Calculated properties

Task: estimate the r2SCAN+U result for tetragonal Sr2Mn2O5 (P4/mmm).
Answer: first-neighbor distance r(Mn–O) 1.82 Å and first-neighbor distance r(Sr–O) 2.70 Å

Task: estimate the r2SCAN+rVV10 result for monoclinic K4AuHCl2 (P2/m).
Answer: electron density-of-states effective mass 0.73 m_e, electron effective density of states (Nc) at room temperature 1.6e+19 cm^-3, energy of the next conduction band above the lowest one 0.64 eV, mh* 7.7 m_e, hole density-of-states effective mass 8.8 m_e and effective valence band density of states (300 K) 6.5e+20 cm^-3

Q: What does r2SCAN+rVV10 give for monoclinic C6H10EuN3O11P2 (C2/c)?
A: The b-axis hole mass mh,b is 18 m_e.

Q: What does r2SCAN+rVV10 give for tetragonal Ba(PF6)2 (P-4m2)?
A: The number of electrons in occupied 5p states per Ba atom is 6.0, the DOS-weighted average of E − E_VBM over occupied Ba 5p states is -8.68 eV, the number of electrons in occupied 3p states per P atom is 0.8, the DOS-weighted average of E − E_VBM over occupied P 3p states is -5.22 eV, the number of electrons in occupied 2p states per F atom is 5.6 and the DOS-weighted average of E − E_VBM over occupied F 2p states is -2.15 eV.